First-principles data

methylated amorphous SiO2 (a model of SiOCH), with 2.8 Si-CH3 and 1.4 OH per nm², reaction O-H* + HfCl4 → O-HfCl3* + HCl at a full inhibitor layer of bis(dimethylamino)dimethylsilane (bound by SiMe2(NMe2)2 + H* → SiC4H12N* + C2H7N; 0.7 per nm²), 1.45 nm² cell, gas at 10 Pa; transition-state theory on r2SCAN+rVV10 (remark: not checked against measurements; one patch of a glass that a learned potential made; the slab may have a lower form; with estimated vibrations); base-10 logarithm of the per-site net rate in s⁻¹ at 150 °C, assuming no competing reactions -1.9; base-10 logarithm of the per-site net rate in s⁻¹ at 250 °C, assuming no competing reactions -1.5; base-10 logarithm of the per-site net rate in s⁻¹ at 350 °C, assuming no competing reactions -1.3